First-principles data

formula; case; functional; remark; result
aqueous protolysis reaction [Au(NH3)3(H2O)]³⁺ ⇄ [Au(NH3)3(OH)]²⁺ + H⁺; -; PBE0-D3(BJ)/SMD//B3LYP-D4 with 12 explicit outer waters; "the same calculation in ωB97M-V/SMD missed its lab check; the method's mean absolute error on like measurements is 2.2 log units"; pKa at 25 °C 1.0
unsupported (-111) nanosheet comprising 6 cationic layers of m-HfO2 (P21/c); no surface passivation, Ca incorporated on Hf sites of the uppermost cation layer, 1 per 44 Å² cell along with 1 oxygen vacancy; PBEsol on r2SCAN+rVV10 geometries; the same calculation in r2SCAN+rVV10 missed its lab check; segregation energy from the film's middle (negative if favorable) -2.153 eV per Ca
gaseous AuS⁺; triplet, cation of: gold monosulfide; ωB97X-D3(BJ); -; "zero-point energy 0.023 eV; harmonic wavenumber 369 cm-1"
bare Si(100) p(2×2) surface with tilted dimers; "Al atom (in CH3AlCl; bonded to C and Cl, and to 2 Si of the surface) of reacted AlMe2Cl (split into CH3AlCl (on Si) and CH3 (on Si)), surface coverage 0.85 nm⁻²"; r2SCAN ΔSCF on r2SCAN+rVV10 geometries; "its lab check passed, but had no case like this; its calibration, in a metal, may not carry over; other products may be lower"; core-level Al 2p3/2 binding energy (from the vacuum level of the adsorbate-free surface, calibrated to one measured line) 77.87 eV
gamma-InSe; hydrogen interstitial (H_i), μ_i = μ_i(pure element) for every species; rev-vdW-DF2 with HSE06 band edges; "a lower state may be missing; not checked against measurements"; "formation energy with Fermi level in mid gap 1.04 eV; most stable charge with Fermi level in mid gap 1 e"
one Zr atom filling a monovacancy 2.1 Å beneath the Ru(0001) surface; -; RPBE on rescaled rev-vdW-DF2 geometries; the same calculation in rev-vdW-DF2 missed its lab check on pure metals; "substitution energy (Zr taken from solid Zr, Ru returned to solid Ru) -0.68 eV; segregation energy (from the like site 4.2 Å deep, negative if this site is favored) -0.45 eV"
amorphous HfO2 with 6.7 OH per nm²; reaction O-H* + Ru(EtCp)(NC4H4) → O-Ru(NC4H4)* + EtCpH (Ru(EtCp)(NC4H4) = (ethylcyclopentadienyl)(pyrrolyl)ruthenium), 1.19 nm² cell; rev-vdW-DF2//r2SCAN+rVV10; "r2SCAN+rVV10 missed its lab check on barriers; one patch of a glass that a learned potential made"; "activation barrier (from the adsorbed state) 2.27 eV; transition-state energy (relative to the separated reactants) 0.66 eV"
one magnesium atom incorporated on the nickel sublattice of NiSi at 1.7 Å below the Ni/Si-terminated (111) face; b < a < c setting, Mg relaxes off-site; RPBE on rescaled rev-vdW-DF2 geometries; "the same calculation in rev-vdW-DF2 missed its lab check on pure metals; a host atom moved far off its site; metastable, as a structure with a displaced host atom lies lower"; "substitution energy (Mg taken from solid Mg, Ni returned to ferromagnetic solid Ni) 1.70 eV; segregation energy (from the like site 4.0 Å deep, negative if this site is favored) -0.72 eV"
(3 NH2 + NH3)/AlN(0001) with one adsorbate atop every surface Al; "band of the rock of NH2 bonded to Al (mixed with the wag of NH2 bonded to Al; rock of NH3 bonded to Al; the highest in wavenumber of 3 such; 5 modes per cell), 1.0 nm² supercell"; rev-vdW-DF2; the slab has an unscreened polarization field; harmonic wavenumber (intensity-weighted mean) 807 cm-1
interstitially incorporated Ru in amorphous La2O3; net charge 0, mean of per-cell minimum-energy sites; HSE06 on r2SCAN geometries; "not checked against measurements; a learned potential made the glass; the glass settled further in some cells; this method may prefer other sites"; solution energy (against a free Ru atom) -3.24 eV
incorporated water (one molecule, as H2O or two hydroxyls) in low-density InGaZnO4 glass (ρ = 5.53 g·cm⁻³); -; DD-PBE0; "a learned potential made the glass; not checked against measurements, and a related check on crystals missed"; standard deviation over sites beside voids of the energy as two hydroxyls less that as the whole molecule 0.28 eV
two-atom system of uncharged Cl and Pb in free space; lowest-lying state found, classical elastic scattering, repulsive part of the interaction, Pb initially at rest, vs. Cl lab kinetic energy; scalar-relativistic r2SCAN; not checked against measurements; "nuclear stopping cross section (at 117 eV) 137 eV Å²; nuclear stopping cross section (at 351 eV) 250 eV Å²; nuclear stopping cross section (at 1171 eV) 446 eV Å²; nuclear stopping cross section (at 3513 eV) 682 eV Å²"
Zr-alloyed anatase TiO2 with 1 Zr on the Ti sublattice per 8 formula units; (101)-oriented film under -2% biaxial strain, space group Cm; HSE06 on r2SCAN+rVV10 geometries; not checked against measurements; computed band gap 3.77 eV
near-interface oxygen vacancy in a-HfO2/a-In2O3; distance to interface 2 = 2.6 Å, in a-In2O3, In coordination number 4; HISS; "one site in one model; shallow levels aren't counted; a lower structure may be missing"; stable charge across the gap of amorphous In2O3 2 e
amorphous SiOCN containing 11 atomic percent hydrogen (modeled as Si40O40N18C10H14); reaction Si-N + H2 → Si-H + H-N of one molecule with one Si-N bond, site-averaged over 3 representative bonds; r2SCAN on r2SCAN+rVV10 geometries; "the same calculation in r2SCAN+rVV10 missed its lab check on reaction energies; the glass is a bond-switching model; at some sites the attacked bond doesn't fully break"; reaction energy (from the free gas and the empty glass, negative if favourable) 1.84 eV
the sublimation 1/3 Cu3(C5HF6N2)3(s) → CuC5F6HN2(g) (C5HF6N2 has SMILES FC(F)(F)c1cc(C(F)(F)F)[n-]n1); molecular crystal, space group P-1, 2 formula units per primitive cell; r2SCAN+rVV10//rev-vdW-DF2; the same calculation in rev-vdW-DF2 missed its lab check on differences between like compounds; "static sublimation energy (no vibrations) 337.3 kJ/mol; sublimation enthalpy at 298 K 328.9 kJ/mol"